| compound | symmetry | case | theory | remark | result |
|---|---|---|---|---|---|
| Br3 In2 Na1 | C2/c | C2 order with 56% unlike pairs | HSE | - | theoretical density 3.981 g/cm3; nearest-neighbor distance averaged over all atoms 3.121 Å; unit cell dimension a 8.149 Å; unit cell dimension b 13.63 Å; c lattice constant 7.825 Å; interaxial angle β in the conventional cell 109.0 degrees |
| InAsS2 | C2/m | - | r²SCAN | - | theoretical density 4.129 g/cm3; nearest-neighbor distance averaged over all atoms 2.407 Å; unit cell dimension a 16.28 Å; unit cell dimension b 3.773 Å; c lattice constant 6.698 Å; interaxial angle β in the conventional cell 97.13 degrees |
| Ag1 Cu1 Fe2 Pt6 | Cm | - | r²SCAN | - | theoretical density 16.41 g/cm3; nearest-neighbor distance averaged over all atoms 2.631 Å; unit cell dimension a 12.08 Å; unit cell dimension b 2.753 Å; c lattice constant 9.015 Å; interaxial angle β in the conventional cell 101.0 degrees |
| Mn1 Rh2 Ti1 | P4/mmm | - | GGA-PBEsol | not the ground state | theoretical density 9.289 g/cm3; nearest-neighbor distance averaged over all atoms 2.630 Å; unit cell dimension a 4.068 Å; mean bond length between the Ti site and its 8 nearest neighbours 2.630 Å |
| Be2 Hg2 Se1 Te3 | P3m1 | - | r²SCAN | - | theoretical density 6.670 g/cm3; nearest-neighbor distance averaged over all atoms 2.526 Å; unit cell dimension a 4.218 Å; c lattice constant 14.23 Å; mean bond length between the Be site and its 4 nearest neighbours 2.525 Å |
| C2 Mo1 W1 | P-6m2 | - | r²SCAN | - | theoretical density 12.15 g/cm3; nearest-neighbor distance averaged over all atoms 2.196 Å; unit cell dimension a 2.911 Å; c lattice constant 5.656 Å; mean bond length between the W site and its 6 nearest neighbours 2.196 Å |
| Co2 Cr2 Nb1 Ta1 | Imm2 | - | r²SCAN | - | theoretical density 10.59 g/cm3; nearest-neighbor distance averaged over all atoms 2.490 Å; unit cell dimension a 4.646 Å; unit cell dimension b 4.899 Å; c lattice constant 6.831 Å; mean bond length between the Co site and its 6 nearest neighbours 2.417 Å |
| Al3 Ni1 Pt1 Rh1 | Cmmm | - | r²SCAN | - | theoretical density 9.227 g/cm3; nearest-neighbor distance averaged over all atoms 2.543 Å |